Calculated properties

tungsten phosphide (I4_1md), neutral vacancy on the P sublattice, in the tungsten-rich limit, using a cell of 36 atoms
functional: optB88-vdW
remark: doubtful: it includes the strain energy of another functional's geometry
ΔE_f: 1.10 eV

GeSi4C4Sn (P3m1), neutral vacancy on the C sublattice (site 3 of 4), pure-element reservoirs, 30-atom supercell
functional: PET-OMat-S (machine-learned potential)
ΔE_f: 3.30 eV

WSiC2 (P63mc), neutral H interstitial, 32-atom cell, from the pure elements
functional: DFT-LDA
remark: doubtful: it includes the strain energy of another functional's geometry
ΔE_f: -0.48 eV

AlCu (C2/m), neutral Al-on-Cu antisite defect, in the aluminum-rich limit, using a cell of 36 atoms
functional: r2SCAN meta-GGA
remark: doubtful: it includes the strain energy of another functional's geometry
ΔE_f: -0.49 eV